When KAgCO3 (Ibca) is calculated with r²SCAN, the vibrational free energy (50 K) is 84 meV/atom, the vibrational free energy (100 K) is 80 meV/atom, the vibrational free energy (200 K) is 66 meV/atom, the vibrational free energy (298 K) is 44 meV/atom, the vibrational free energy (600 K) is -55 meV/atom and the vibrational free energy (1000 K) is -239 meV/atom. We ran r²SCAN+U on CaNiCoF6 (P4_2nm) and found that its vibrational free energy (50 K) is 49 meV/atom, its vibrational free energy (100 K) is 46 meV/atom, its vibrational free energy (200 K) is 34 meV/atom, its vibrational free energy (298 K) is 13 meV/atom, its vibrational free energy (600 K) is -92 meV/atom and its vibrational free energy (1000 K) is -289 meV/atom.